Simulation summary

formula	symmetry	method	remark	result
K₂VBr₅	C2	r2SCAN+U+rVV10	-	hole eff. mass (25° from ab-plane normal) 8.2 m_e; hole eff. mass (b direction) 25 m_e
RaB₂C₂	I4/mcm	r2SCAN shifted to the HSE06 gap	-	refractive index perpendicular to the c axis at 589 nm 1.80; index of refraction for c-polarized light (589 nm) 2.62
Ba₅Ho₈Zn₄O₂₁	I4/m	HSE06	4f levels left out	computed VBM–CBM gap 4.9 eV
NiZn5	Amm2	r2SCAN	-	volume-normalized absorption cross section of a small nanosphere in water (400–700 nm) 11 μm²/μm³; volume-normalized absorption cross section of a small nanosphere in water (700–1350 nm) 5.1 μm²/μm³
Ti₃PdO	Pm3̄m	r2SCAN	-	mean Bader effective charge Q_B of Ti 1.28 e; mean Bader effective charge Q_B of Pd -2.25 e; mean Bader effective charge Q_B of O -1.57 e
SrY₄Rh₅	P4/mmm	r2SCAN	-	stiffness matrix element C11 139 GPa; stiffness matrix element C12 78.7 GPa; stiffness matrix element C13 76.7 GPa; stiffness matrix element C33 143 GPa; stiffness matrix element C44 32.2 GPa; stiffness matrix element C66 36.0 GPa
Cs₃Pb₂P₇O₂₁	P1̄	r2SCAN shifted to the HSE06 gap + SOC	-	refractive index n at 34° from [010] (λ = 589 nm) 1.67; n(589 nm) at 32° from the a axis 1.67; refractive index at 589 nm at 39° to the c axis 1.69
LaRhGa₃	Cmcm	r2SCAN	-	density of states at the Fermi level 0.32 per eV per atom